Calculated properties

Ba4Cu2AsP (P2/m) was studied in DFT-PBEsol (remark: without LO-TO splitting), where its ω_max(Γ) equals 190 1/cm.
Within MACE-MPA-0 (machine-learned potential), ZrCr5Ga2 (P-4m2) is found to have an average volume per atom of 13.7 Å^3/atom.
Within DFT-PBEsol, WRu₃Si₄ (R3) is found to have a calculated band gap of 0.00 eV.
Within MACE-MPA-0 (machine-learned potential), Heusler Co2MnGa (Fm-3m) (-0.8% uniaxial strain along [110]) is found to have an average volume per atom of 11.8 Å^3/atom.
GaTaO₄ (Pnc2) was studied in MACE-MPA-0 (machine-learned potential), where its enthalpy of formation equals -2.58 eV atom⁻¹.
Within DFT-r2SCAN, BaZnO₂ (Cmcm) (+3% biaxial strain in the (010) plane) is found to have a total energy per atom referenced to zero strain of 13.98 meV/atom and a ⟨σ∥⟩ (tension positive) of 4.832 GPa.
Within PET-OMat-S (machine-learned potential), LiFeF6 (R-3) (+1.8% shear strain between [0001] and [11-20]) is found to have a total energy per atom referenced to zero strain of 0.206 meV/atom and a σ_shear of 0.306 GPa.
Within HSE06+BSE, tetragonal SiS₂ is found to have a binding energy of the lowest Q = 0 exciton of 0.280 eV, an EX (lowest bright state) of 4.039 eV and a real part of the complex refractive index at 589 nm with excitonic effects of 2.497.
Within r2SCAN+D3(BJ), MgThBr₆ (C2/m) is found to have a minimum optical phonon frequency ω_min at the Γ point (imaginary modes negative) of 39.61 1/cm.
Within DFT-PBEsol, Pd3In (Pm-3m) is found to have an electronic DOS in a window of about ±0.2 eV centered on the Fermi energy of 0.826 states/eV per atom, a Fermi-surface average of vF of 3.513 10⁵ m/s, a G_VRH of 48.78 GPa, a modulus of elasticity (Hill average) of 133.8 GPa, an elastic stiffness coefficient c11 of 205.8 GPa and an elastic stiffness coefficient c12 of 157.0 GPa.
Zn4SSe2Te (P3m1) was studied in DFT (LDA), where its average volume per atom equals 22.0 Å^3/atom.
Within DFT-PBEsol, Lu2AlGaN4 (C2/m) (on the lattice of Sc2AlGaN4) is found to have a minimum optical phonon frequency ω_min at the Γ point (imaginary modes negative) of 123.5 1/cm.
SrLaO₄ (Cm) (+0.75% biaxial strain in the (100) plane) was studied in SOGGA (remark: doubtful: the average over energy may be far from the value at the Fermi level itself, and can even change the other way), where its electronic DOS in a window of about ±0.2 eV centered on the Fermi energy equals 1.111 states/eV per atom.
Sc2Te2Se (Cc) was studied in DFT-HSE06, where its mean Se–neighbor distance (4 nearest neighbors) equals 2.761 Å and its mean Te–neighbor distance (4 nearest neighbors) equals 2.901 Å.
Within optPBE-vdW, Ca2HFCl2 (P-4m2) is found to have an elastic stiffness coefficient c13 of 39.17 GPa, an elastic stiffness coefficient c33 of 52.19 GPa, an elastic stiffness coefficient c44 of 32.65 GPa, a Hill-averaged Poisson ratio of 0.272, a vL (polycrystal) of 5.561 km/s and a vt (polycrystal) of 3.110 km/s.
CaCu₂SiO₄ (I4̄2m) was studied in DFT-r2SCAN, where its CBM effective mass equals 0.41 m_e.